| formula | case | theory | remark | result |
|---|---|---|---|---|
| dissociation of adsorbed CH3CH2OH to adsorbed CH3CH2O and H on Ir(111) with 3.1 preadsorbed acetylacetonate ligands per nm² | 1.61 nm² cell, acac: acetylacetonate | rev-vdW-DF2 | the layer has a lower arrangement that the search missed; the layer rearranges into a lower form than its reference; the search may have missed a lower arrangement of the layer | O-H distance in the transition state (breaking bond) 1.37 Å; magnitude of the transition state's imaginary frequency (rigid slab) 1091 cm-1; net Bader charge on the adsorbate in the transition state -0.24 e; zero-point correction to the forward barrier -0.23 eV |
| cubic yttrium oxide | N_O center, total magnetic moment 1 μB for q = 0 and 0 μB for q = -1 | HSE | the host also self-traps holes; such energies were too low in their lab check | vertical emission energy if radiative (hole capture at charge -1) 1.37 eV; vertical photoionization energy (hole release from charge 0) 3.53 eV |